Relaxed structures from a DFT study of RuCp2 adsorbed on amorphous Si3N4 with 4.3 NH2 and 4.3 NH per nm²

They can include metastable forms and reference structures, such as a clean host or a free molecule. Learned potentials proposed many of the starting structures, and made any amorphous part.

A slab (C10H38N46RuSi31), relaxed in r2SCAN+rVV10 with the first 39 atoms held:
126
Lattice="10.7284 0 0 0.5929 10.8538 0 0 0 30" pbc="T T F"
H 2.188 4.547 5
H 5.754 2.33 5.18
H 10.494 4.261 5.169
H 3.997 7.335 5.398
H 6.981 8.052 5.417
H 3.483 2.948 5.589
H 6.258 10.457 5.727
H 5.228 4.859 5.786
Si 1.007 4.577 5.898
H 1.956 8.568 6.009
H 10.335 1.802 6.179
N 3.734 6.919 6.282
Si 5.192 1.868 6.478
N 3.711 2.662 6.536
N 8.811 6.255 6.483
H 2.967 10.382 6.474
N 5.474 0.144 6.553
H 8.732 0.884 6.606
H 11.187 8.916 6.608
N 0.959 6.191 6.706
Si 7.428 7.49 6.714
N 8.138 0.096 6.828
Si 4.791 5.75 6.882
Si 2.231 7.385 6.867
N 10.335 8.554 7.019
N 1.193 3.546 7.276
Si 10.277 6.88 7.401
N 3.258 10.443 7.433
Si 10.619 2.415 7.501
N 6.178 6.616 7.522
Si 6.697 0.455 7.707
N 6.376 2.136 7.84
Si 2.889 3.427 7.774
Si 9.291 9.658 7.783
Si 8.696 4.95 7.914
N 7.897 8.588 7.904
N 9.094 3.269 7.985
N 3.942 4.813 8.137
N 2.371 7.853 8.543
Si 2.262 0.794 8.616
N 0.54 1.14 8.561
Si 3.485 9.26 8.628
Si 7.496 3.029 8.838
N 9.803 5.961 8.788
N 7.274 4.741 8.894
N 3.081 2.259 8.994
N 4.979 8.625 8.999
Si 6.638 8.917 9.039
Si 6.422 6.199 9.216
N 7.098 10.53 9.343
N 9.639 10.526 9.313
Si 3.914 5.098 9.822
N 3.429 10.558 9.808
Si 10.522 0.269 9.891
Si 1.96 7.068 10.1
N 7.031 7.589 10.101
N 5.01 6.282 10.249
N 2.286 5.345 10.258
N 7.787 2.46 10.46
Si 10.041 5.744 10.451
Si 8.42 10.341 10.509
Si 3.653 2.444 10.619
N 4.626 3.793 10.599
Si 4.701 7.944 10.614
N 0.969 9.678 10.583
N 10.529 4.111 10.826
N 11.109 7.057 10.762
N 3.033 7.991 11.143
N 4.743 1.268 11.241
N 10.475 1.35 11.27
Si 9.435 2.773 11.273
Si 4.381 10.704 11.263
Si 1.469 4.254 11.387
Si 10.636 8.585 11.414
N 8.956 8.863 11.367
Si 6.45 1.776 11.544
H 5.075 4.025 11.479
N 8.736 6.03 11.521
Si 7.915 7.51 11.546
N 2.218 2.682 11.569
N 5.261 9.274 11.591
Si 2.14 9.375 11.822
N 7.384 0.39 11.901
Si 1.266 1.392 12.222
H 8.547 5.306 12.206
N 2.945 10.83 12.315
H 5.768 9.12 12.457
H 7.834 10.663 12.715
N 6.194 2.861 12.841
N 9.009 3.21 12.905
N 1.639 4.94 12.946
N 0.851 8.846 12.858
N 7.03 7.636 13.038
H 1.361 5.892 13.13
H 6.909 3.475 13.196
H 6.326 6.928 13.216
H 8.578 2.457 13.43
H 5.365 2.792 13.407
H 9.852 3.471 13.408
H 1.458 4.353 13.748
H 3.127 7.118 13.728
H 0.945 8.225 13.654
N 0.784 1.811 13.837
H 10.096 6.439 13.91
H 7.624 7.692 13.858
H 10.718 1.271 14.161
H 1.537 1.672 14.501
C 3.107 7.224 14.804
C 10.188 6.582 14.978
H 2.741 9.41 15.096
H 9.856 8.782 15.234
H 3.465 5.131 15.497
C 2.91 8.437 15.533
H 10.586 4.505 15.716
C 3.295 6.168 15.745
C 10.038 7.817 15.684
C 10.437 5.553 15.936
Ru 1.314 7.032 16.062
C 2.983 8.13 16.926
C 3.222 6.727 17.058
C 10.187 7.547 17.079
C 10.435 6.148 17.234
H 2.877 8.834 17.737
H 10.125 8.272 17.876
H 3.328 6.187 17.986
H 10.591 5.632 18.169
